Compound	System	Method	Remark	Energy difference from the polar Pca2_1 film, E − E$_{film}$(Pca2_1) [meV per formula unit]
polar orthorhombic (Pca21) ZrO$_{2}$ with La on 6.25% of the cation sites and compensating vacancies on 1.56% of the O sites	coherent with the (111) plane of the polar phase at 0% biaxial strain, in its own most stable orientation, one SQS supercell (Zr$_{30}$La$_{2}$O$_{63}$)	r²SCAN	not checked against measurements	0.0
antipolar orthorhombic (Pbca) ZrO2	clamped to the polar phase's (011) plane at 0% biaxial strain, in its own lowest orientation	r2SCAN+rVV10	not checked against measurements	-13.4
lanthanum-doped HfO$_{2}$, antipolar orthorhombic phase (Pbca), 6.25% of cation sites doped, 1.56% of oxygen sites vacant as compensation	coherent with the (001) plane of the polar phase at +3% biaxial strain, in its own most stable orientation, one SQS supercell (Hf$_{30}$La$_{2}$O$_{63}$)	LDA	not checked against measurements	-29.6
ZrO$_{2}$:Zn (3.12 cat%) in the monoclinic P21/c phase with compensating V_O on 1.56% of sites	coherent with the (001) plane of the polar phase at -2% biaxial strain, in its own most stable orientation, one SQS supercell (Zr$_{31}$ZnO$_{63}$)	HSE06 on r2SCAN+rVV10 geometries	not checked against measurements	-48.0
polar orthorhombic (Pca21) HfO$_{2}$ with Ca on 6.25% of the cation sites and compensating vacancies on 3.12% of the O sites	coherent with the (001) plane of the polar phase at +2% biaxial strain, in its own most stable orientation, one SQS supercell (Hf$_{30}$Ca$_{2}$O$_{62}$)	r2SCAN+rVV10	not checked against measurements	-19.1